Computed values

| compound | space group | system | method | remark | result |
|---|---|---|---|---|---|
| tetragonal ClGdS | P4/nmm, tetragonal | - | PBEsol | - | net magnetization 2.3 μB/atom |
| hexagonal barium nickelate (BaNiO3) | P63mc, hexagonal | +0.75% biaxial strain in the (0001) plane | PBEsol | - | out-of-plane strain ε⊥ for the (0001) orientation -0.208 % |
| trigonal CNb2STe | P3m1, trigonal | - | HSE06+D3(BJ) | - | computed band-gap energy 0.0 eV |
| monoclinic As3CuGe2 | Cc, monoclinic | at 2 GPa | HSE06 | - | computed Eg^dir 0.274 eV |
| tetragonal Al8Ni3Rh3Ru2 | P4/mmm, tetragonal | - | r2SCAN+SOC | - | density of electronic states g(E) within roughly 0.4 eV on either side of the Fermi level 0.328 states/eV per atom |
| tetragonal Al5PtTi4 | P4/mmm, tetragonal | - | PET-OMat-S (machine-learned potential) | - | ΔEf -0.5 eV per atom |
| C4H4O2 | P21 | - | r2SCAN+D3(BJ)-ATM | - | ΔEf -0.3 eV per atom |
| monoclinic C4H11NO2 | P21/c, monoclinic | - | rVV10 | without LO-TO splitting | highest Γ-point phonon frequency 3376 cm-1 |